Simulation summary

According to r²SCAN, Ti at the Σ3 (111)[1-10] symmetric tilt grain boundary in fcc Al (one solute atom per 0.83 nm²) (remark: not checked against measurements; may depend on the cell's size) has a free-surface segregation energy, ΔE_seg^FS, relative to substitutional solute in bulk Al, with the solute where cleavage leaves it (negative = segregation favored) of 0.43 eV.